Computed values

According to optPBE-vdW, HfPd3 (No. 221) has a N(E) within ~0.4 eV of E_F of 0.636 states/eV per atom.
According to SevenNet-l3i5 (machine-learned potential), Pt2Cu3 (No. 166) has a volume per atom of 13.6 Å³/atom.